Simulation summary

* H₂ dissociation (H₂* → 2 H*) on Mo(321) with 3.0 preadsorbed (CH₃)₃CN per nm², 1.67 nm² cell: harmonic transition-state theory on optB88-vdW//rev-vdW-DF2 (remark: the same calculation in rev-vdW-DF2 missed its lab check on clean surfaces' barriers; the layer has a lower arrangement that the search missed; the layer rearranges into a higher form than its reference, and a lower one may exist; the search may have missed a lower arrangement of the layer) log10 of the backward rate constant in s⁻¹ (300 °C, per site at unit coverages) 0.1, log10 of the reaction probability per collision from the gas (300 °C, if the layer doesn't block it) -0.7